DFT results

A random alloy of MgTi<sub>x</sub>Ge<sub>1−x</sub>O<sub>3</sub> (x = 0.875) (R-3, #148) was studied in DFT-HSE06, where its computed band gap with spin-orbit coupling equals 5.27 eV.

A random alloy of Al0.969B0.031P (F-43m) was studied in DFT-HSE06, where its computed band gap with spin-orbit coupling equals 2.22 eV and its computed gap bowing equals 1.20 eV.

A random alloy of SrMo<sub>x</sub>Cr<sub>1−x</sub>O<sub>4</sub> (x = 0.5) (I4<sub>1</sub>/a, #88) was studied in DFT-HSE06, where its computed band gap with spin-orbit coupling equals 4.09 eV, its computed least direct gap equals 4.10 eV and its computed gap bowing equals 2.02 eV.

A random alloy of ZrSe<sub>2.667</sub>S<sub>0.333</sub> (P2<sub>1</sub>/m, #11) was studied in DFT-HSE06, where its computed band gap with spin-orbit coupling equals 1.12 eV, its computed least direct gap equals 1.44 eV and its computed gap bowing equals 0.28 eV.

Within DFT-HSE06, a random alloy of AgAl(S<sub>1−x</sub>Se<sub>x</sub>)<sub>2</sub> (x = 0.104) (I-42d, #122) is found to have a computed band gap with spin-orbit coupling of 2.97 eV and a computed gap bowing of 0.93 eV.

Within DFT-HSE06, a random alloy of In<sub>x</sub>Al<sub>1−x</sub>As (x = 0.111) (F-43m, #216) is found to have a computed band gap with spin-orbit coupling of 1.98 eV, a computed least direct gap of 2.60 eV and a computed gap bowing of 0.12 eV.

Within r2SCAN+rVV10, tetragonal V<sub>2</sub>Te (P4/nmm, #129) is found to have a computed band gap with spin-orbit coupling of 0.00 eV.

Within DFT-HSE06, a random alloy of In<sub>x</sub>Al<sub>1−x</sub>As (x = 0.489) (F-43m, #216) is found to have a computed band gap with spin-orbit coupling of 1.50 eV and a computed gap bowing of 0.46 eV.

CrSb2S6 (C2/m) was studied in r2SCAN+rVV10, where its computed band gap with spin-orbit coupling equals 0.00 eV.

A random alloy of ZnSi<sub>x</sub>Ge<sub>1−x</sub>N<sub>2</sub> (x = 0.375) (Pna2<sub>1</sub>, #33) was studied in DFT-HSE06, where its computed band gap with spin-orbit coupling equals 3.90 eV and its computed gap bowing equals 0.32 eV.

A random alloy of Mo<sub>x</sub>W<sub>1−x</sub>S<sub>2</sub> (x = 0.744) (R3m, #160) was studied in DFT-HSE06, where its computed band gap with spin-orbit coupling equals 1.45 eV, its least direct gap at the points calculated equals 2.16 eV and its computed gap bowing equals 0.08 eV.

A random alloy of Zr(S<sub>1−x</sub>O<sub>x</sub>)<sub>2</sub> (x = 0.128) (P-3m1, #164) was studied in DFT-HSE06, where its computed band gap with spin-orbit coupling equals 1.94 eV, its least direct gap at the points calculated equals 2.74 eV and its computed gap bowing equals 3.05 eV.

Within DFT-HSE06, a random alloy of InAs<sub>1−x</sub>Sb<sub>x</sub> (x = 0.378) (F-43m, #216) is found to have a computed band gap with spin-orbit coupling of 0.09 eV and a computed gap bowing of 0.67 eV.

A random alloy of Hg<sub>x</sub>Zn<sub>1−x</sub>Se (x = 0.486) (F-43m, #216) was studied in DFT-HSE06, where its computed band gap with spin-orbit coupling equals 0.90 eV and its computed gap bowing equals 0.68 eV.

A random alloy of Hf<sub>x</sub>Zr<sub>1−x</sub>Se<sub>2</sub> (x = 0.889) (P-3m1, #164) was studied in DFT-HSE06, where its computed band gap with spin-orbit coupling equals 0.96 eV, its least direct gap at the points calculated equals 2.19 eV and its computed gap bowing equals 0.11 eV.

A random alloy of Hf<sub>x</sub>Zr<sub>1−x</sub>S<sub>3</sub> (x = 0.5) (P2<sub>1</sub>/m, #11) was studied in DFT-HSE06, where its computed band gap with spin-orbit coupling equals 1.96 eV, its computed least direct gap equals 2.03 eV and its computed gap bowing equals 0.05 eV.